Ga on Si's site near the interface of amorphous SiO2 on amorphous InGaZnO4 (model 2), at a depth of 0.6 Å in amorphous SiO2 from interface 1, 4-fold coordinated by O / TASK (remark: one site in one model; shallow levels aren't counted) / charge state stable throughout the band gap of amorphous InGaZnO4 -1 e